First-principles data

We ran DFT-LDA on Rh₂LaB₂O in I4/mmm, No. 139 (remark: doubtful: it includes the strain energy of another functional's geometry) and found that its E_form is -1.33 eV per atom.